[DFT (PBEsol)] W grain-boundary diffusion in the Σ = 11 (113)[11̄0] symmetric tilt GB of FCC Ir (remark: the same calculation in r2SCAN missed its lab check): Em of the W–vacancy complex on Ir sites, ∥ [11̄0] = 1.47 eV, Em of the W–vacancy complex on Ir sites, ∥ [332̄] = 2.86 eV